Simulation summary

[r2SCAN] Pd4PtRh, film with its surfaces parallel to the (001) planes, about 13 Å thick (on the ordered crystal's own axes), with Ag for the outermost Pd (remark: doubtful): work function Φ = 4.60 eV
[vdW-DF3-opt1] NbV2C (Cmcm), (010) surface, 4.4 Å film: work function Φ = 4.06 eV
[PBEsol] tantalum disulphide, 2D form: work function Φ = 5.09 eV
[vdW-DF-cx] In2AuCa (Cmcm), (0 0 1) surface, 11.3 Å film: work function Φ = 3.84 eV
[TASK] Zr3Se4Te2, neutral Se vacancy (site 2 of 2) in a sheet, 27-atom cell: work function Φ = 4.50 eV
[HSE06] Ba2TiMnSe6 (P-3m1), (10-10) surface, 18.0 Å film (remark: not the ground state): work function Φ = 4.19 eV
[SOGGA] SnZnRhRu (F-43m), (1 1 0) surface, 8.7 Å film: work function Φ = 4.68 eV
[HSE06] Y2AgSe (Cmcm), (110) surface, 3.9 Å film: work function Φ = 2.90 eV
[LDA] ZrMoSe4, P substituting for Se (next to 2 Mo and 1 Zr) in a sheet, 1 in 24 (remark: doubtful: a missing or small moment may come from starting with too little spin, or none): work function Φ = 5.80 eV
[PBEsol] Al5Ni4Ru (P4/m), (1 1 0) surface, 13.6 Å film: work function Φ = 4.11 eV
[PBEsol] NiIr3 (P-6m2), (11-20) surface, 6.7 Å film: work function Φ = 4.99 eV
[r2SCAN] Zn4IrSc5 (P4/mmm), (1 1 0) surface, 9.3 Å film: work function Φ = 3.82 eV